First-principles data

Formula; Symmetry; Functional; Result
KBaFeF6; P312; r²SCAN+U; "minimum Fe–F interatomic distance 1.95 Å; minimum K–F interatomic distance 2.55 Å; minimum Ba–F interatomic distance 2.62 Å"
CaYbZn4; Imm2; r2SCAN; "interband ε2 at 0.5 eV 100; interband ε2 at 0.75 eV 70; interband ε2 at 1 eV 39; interband ε2 at 1.25 eV 26; interband ε2 at 1.5 eV 23; interband ε2 at 2 eV 19"
CdSbAsO6; P-31c; r2SCAN; "mean Bader basin volume V_Bader of Cd 14.5 Å³; mean Bader basin volume V_Bader of Sb 9.1 Å³; mean Bader basin volume V_Bader of As 5.9 Å³; mean Bader basin volume V_Bader of O 13.0 Å³"
Y2NiRhAl; Imm2; r2SCAN; "mean Bader basin volume V_Bader of Y 16.0 Å³; mean Bader basin volume V_Bader of Ni 22.2 Å³; mean Bader basin volume V_Bader of Rh 27.8 Å³; mean Bader basin volume V_Bader of Al 14.9 Å³"
thallium cobalt trichloride (TlCoCl3); P63/mmc; r²SCAN+U; "6s-projected electron count per Tl site in the occupied bands 2.0; centre of gravity of the occupied Tl 6s states with respect to the top of the valence band -3.12 eV; 6p-projected electron count per Tl site in the occupied bands 0.6; 3d-projected electron count per Co site in the occupied bands 7.2; centre of gravity of the occupied Co 3d states with respect to the top of the valence band -2.99 eV; 3p-projected electron count per Cl site in the occupied bands 5.5"
ThPaSi2O8; I-4m2; r2SCAN; "hull distance 8 meV/atom; cohesive energy Ec 7.22 eV atom⁻¹; ρ 6.75 g cm⁻³; E_form (SOC) -3.519 eV atom⁻¹"
La3Pt2Ga3; Cmcm; r2SCAN; "4s-projected electron count per Ga site in the occupied bands 1.2; occupied Ga 4s band centre relative to EF -6.33 eV; 4p-projected electron count per Ga site in the occupied bands 2.2; occupied Ga 4p band centre relative to EF -2.07 eV"
LaAu3In; Cmcm; r2SCAN; "L* (CIELAB colour) 84; redness (a*) 2; CIE 1976 b* coordinate 6; colour coordinate C* (CIELAB) 6"
Y2RhGa8; P4/mmm; r2SCAN; "4p-projected electron count per Ga site in the occupied bands 1.9; occupied Ga 4p band centre relative to EF -3.49 eV"
Y2MgCrO6; P-1; HSE06; computed Eg (direct) 2.64 eV
YMg3Ni2; C2/m; r2SCAN; "yttrium electric field gradient (Vzz) -3.79 ×10²¹ V/m²; Y-site field-gradient asymmetry parameter 0.76"
Zr4Zn2In; Cc; r2SCAN; E_form -0.26 eV atom⁻¹
Li2HgSiO4; I-42m; r2SCAN; "hole effective mass in the ab plane 1.1 m_e; hole mass parallel to the c-axis 5.7 m_e"
BaSrAgGe3; Fmmm; r2SCAN; "shear modulus G 35.8 GPa; modulus of elasticity 87.4 GPa; Poisson's ratio 0.22; ρ 5.69 g cm⁻³; bulk modulus 50.3 GPa; A^U 0.40"
MgGe3Br8; R-3m; r²SCAN + spin-orbit coupling; r²SCAN energy gap with spin-orbit interaction 2.72 eV
TiW4; C2/m; r2SCAN; incompressibility 269 GPa
alpha-elemental boron; -; r²SCAN + spin-orbit coupling; "valence-band spin splitting Δv 0.00 meV; VB spin-splitting coefficient α 0.00 eV Å; conduction-electron spin splitting 0.00 meV; linear spin-splitting coefficient of the conduction band 0.00 eV Å"
C14H14AgClN4O6; C2/c; r²SCAN+rVV10; E_form -0.17 eV atom⁻¹
Tl3La2TbS6; C2/m; r²SCAN+rVV10; "minimum Tb–S interatomic distance 2.77 Å; minimum La–S interatomic distance 2.88 Å; minimum Tl–S interatomic distance 3.21 Å"
RbTl2YCl6; R3; r²SCAN+rVV10; "hole effective mass in the ab plane 4.2 m_e; hole mass parallel to the c-axis 5.3 m_e"
K2NaMnO4; Fddd; r²SCAN+U; "average K Bader charge 0.85 e; average Na Bader charge 0.88 e; average Mn Bader charge 1.92 e; average O Bader charge -1.13 e"
CaMgAg4Ga2; R-3m; r2SCAN; "free-carrier plasma energy without interband screening 6.34 eV; lowest unscreened intraband plasma energy over electric-field directions 5.49 eV; lowest-energy plasmon 10.80 eV; quasi-static Q_LSPR (−ε1/ε2) at 633 nm 0.96; solar absorptance αs (opaque) 28 %; daylight transmittance of a 10 nm film 33 %"
UB4O8; C2/c; r²SCAN+U; "shear modulus G 120 GPa; modulus of elasticity 292 GPa; Poisson's ratio 0.21; ρ 6.11 g cm⁻³; bulk modulus 167 GPa; A^U 0.20"
MnFeCoSb; F-43m; r2SCAN; DOS at EF with SOC 0.47 per eV per atom